Compound & Space group & Case & Theory & Remark & Result \\
\hline
rhombohedral Bi$_{2}$Se$_{3}$ & - & $\mathrm{As_{Bi}}$ center, with the pure elements as reservoirs & HSE06 & not checked against measurements & midgap formation energy 0.78 eV; preferred defect charge q with the electron chemical potential at mid-gap 0.00 e; formation energy in the 0 charge state with the Fermi level at the valence band maximum 0.78 eV \\
gaseous SnF2Br2 & - & name: dibromodifluorotin & binary-encounter-Bethe (BEB) theory on G0W0 levels//ωB97X-D3(BJ) & not checked against measurements & position of the maximum in the electron ionisation cross-section 76 eV \\
the transition state of the gas-phase protolysis WBr5 + PH3 → W(PH2)Br4 + HBr & - & doublet path & ωB97X-D3(BJ) & - & bond-forming H···Br distance 1.54 Å; MBO(H···Br) for the bond being formed 0.69 \\
amorphous oxide of In and Ga in the atomic ratio 2:1 & - & Ga atom (bonded to 5 O; 2.98 Å from the defect) at an O vacancy holding one H (charge -1; as H on metal; the missing O was bonded to 2 In and 1 Ga; nearest metals Ga at 1.9 Å, In at 2.1 Å, In at 2.3 Å, In at 3.2 Å and Ga at 3.3 Å) & r²SCAN & such values missed their lab check; a learned potential made the glass; metals trap two of the electrons, and in HSE06 such forms are almost never as stable as charge +1 & ⁷¹Ga C_Q 9.6 MHz; EFG asymmetry parameter η 0.34 \\
a-Si$_{2}$N$_{2}$O (1.7 NH$_{2}$ nm⁻², 3.4 OH nm⁻², 3.4 NH nm⁻²) & - & etch step (*NH)2(*O)Si(OH) + HF(g) + H2O(g) → (*NH)2(*O)SiF + H2O(g) + H2O(g) (HF replacing OH, with H2O as the proton's relay), at the Si that starts bonded to O at 1.62, O at 1.66, N at 1.70 and N at 1.73 Å, whose 1.62 Å bond breaks, 1.18 nm² cell & r2SCAN+rVV10 & one patch of a glass that a learned potential made; one site of one small amorphous model; the surface is metastable, as it has a lower form & highest occupied orbital energy of the initial slab on the absolute vacuum scale -5.58 eV; energy of the lowest unoccupied state of the initial slab, referenced to vacuum -1.15 eV \\
gaseous Cr(CO)5(NCMe)⁻ & - & in loosely held pieces, anion of: (acetonitrile)pentacarbonylchromium & ωB97M-V//ωB97X-D3(BJ) & - & ground state multiplicity M 2 \\
baddeleyite-type HfO$_{2}$ & - & $\mathrm{Ca_{Hf}}$-$\mathrm{F_{i}}$ associate, charge -3 & r²SCAN & such values missed their lab check, which had only other elements & defect-induced change in the 4f binding energy of one hafnium atom 2.8 Å from the center of the defect (initial-state model, relative to the perfect crystal) -0.65 eV; defect-induced change in the 4f binding energy of one hafnium atom 3.2 Å from the center of the defect (initial-state model, relative to the perfect crystal) -0.41 eV \\
Si$_{0.5}$Ge$_{0.5}$ grown pseudomorphically on Si(001) & - & Si atom (bonded to 1 H at 1.71 Å and 4 Si at 2.33 to 2.53 Å; bonded to the added H; 6.3 Å into the Si from the interface) at interstitial H (charge -1; 7.3 Å into the Si from the interface) in a stack & HSE06 & one small model of the interface & Si IAO charge (ground state) 0.07 e \\
Si–Si oxidation reaction between the HO$_{2}$⁻ anion and the SiH$_{2}$(SiH$_{3}$)–SiH$_{3}$ molecular cluster model of silicon in water & - & no further explicit waters, etchant at 1 mol/L, multistep oxidation & ωB97M-V/SMD//B3LYP-D4 & this method missed its lab check; with so few waters the barrier may be far off & Gibbs free energy barrier at 25 °C (largest rise from the reactants or any preceding minimum) 30.4 kJ mol⁻¹; per-bond log10 TST rate (rate in s⁻¹) for 1 M etchant at T = 25 °C 7.5 \\
W(110), with half a layer of O in threefold hollows (2×1), after adsorbing 10.6 F per nm² & - & 1.13 nm² cell & r2SCAN+rVV10 & a rebuilt layer, which a real surface needn't reach & number of broken back bonds per cell 8 \\
[WO$_{4}$]²⁻(aq) + C$_{7}$H$_{6}$O$_{3}$(aq) ⇌ [WO$_{2}$(C$_{7}$H$_{4}$O$_{3}$)(OH)$_{2}$]²⁻(aq) & - & ligand, in any protonation state: salicylate & ωB97M-V/SMD//B3LYP-D4 with 12 explicit outer waters & not checked against measurements, and ωB97M-V/SMD's mean absolute error on binding constants is 2.5 log units & log10 equilibrium constant (25 °C) 6.3; standard free energy of reaction (ΔG°_r, 25 °C) -36.0 kJ mol⁻¹ \\
cubic Y$_{2}$O$_{3}$ & - & $\mathrm{Si_{Y}}$-$\mathrm{Zr_{Y}}$ associate, charge -1, C1 symmetry, local vibrational mode: the 2nd highest of 2 found about its light atoms, mainly a stretch of O-Si & r²SCAN & its lab check passed, but had no case like this & harmonic frequency 707 cm-1; harmonic wavenumber for ²⁸Si → ³⁰Si isotopic substitution at the Si atom of the defect 702 cm-1; ¹⁸O-labelled mode wavenumber in the harmonic approximation (label replacing one ¹⁶O at 1.72 Å from the Si of the defect) 685 cm-1 \\
amorphous oxide of In and Ga in the atomic ratio 1:5 & - & Ga atom (bonded to 5 O at 1.89 to 1.97 Å), defect-free, quenched sample 4 & LAK on r2SCAN geometries & such values missed their lab check; a learned potential made the glass & ⁷¹Ga C_Q 19.9 MHz \\
hexafluoroacetylacetone (enol) adsorbed on bare MgO(100) & - & coverage 0.71 per nm², intact & rev-vdW-DF2//r2SCAN+rVV10 & not checked against measurements; at best metastable, as a reacted form is lower in r2SCAN+rVV10; a bond of the surface opens & adsorption energy, defined as E(adsorbate/surface) − E(surface) − E(free adsorbate) -0.98 eV \\
gas-phase intermediate on the protolysis route from W(NH$_{2}$)$_{3}$Cl$_{3}$ + NH$_{3}$ to W(NH$_{2}$)$_{4}$Cl$_{2}$ + HCl & - & singlet, whose only reacting bonds are the old H-N and the new W-N & ωB97X-D3(BJ) & - & entropy change from the isolated reactants at 298 K and 1 bar -143.1 J/(mol K); Hirshfeld fragment charge (first reactant) -0.22 e \\
Co & P6$_{3}$/mmc & under a constant hydrostatic pressure of 8 GPa, in tension along [0001], other stresses relaxed, stress and strain counted from the hydrostatic state & PBEsol & - & transverse strain perpendicular to the loading direction and to [2$\bar{1}$$\bar{1}$0] at 1% tensile strain -0.2 %; transverse strain perpendicular to the loading direction and to [2$\bar{1}$$\bar{1}$0] at 2.5% tensile strain -0.5 %; transverse strain perpendicular to the loading direction and to [2$\bar{1}$$\bar{1}$0] at 5% tensile strain -1.0 %; transverse strain perpendicular to the loading direction and to [2$\bar{1}$$\bar{1}$0] at 7.5% tensile strain -1.4 %; transverse strain perpendicular to the loading direction and to [2$\bar{1}$$\bar{1}$0] at 10% tensile strain -1.7 % \\